When the Ti<sub>Hf</sub>–V<sub>O</sub> pair in baddeleyite-type HfO<sub>2</sub> (charge +1, spin 1/2, on the O site with 3 Hf at a mean 2.08 Å, about C1 symmetry, nucleus: Hf with 6 O at 2.00 to 2.21 Å, 3.56 Å from the atom with the most spin) is calculated with hybrid DFT (HSE06) (remark: hardly checked against measurements for such a metal; the isotropic part lacks core polarization), the ¹⁷⁷Hf isotropic hyperfine parameter a<sub>iso</sub> is -5.07 MHz and the axial part (A∥ − A<sub>iso</sub>)/2 of the ¹⁷⁷Hf hyperfine tensor is 0.87 MHz.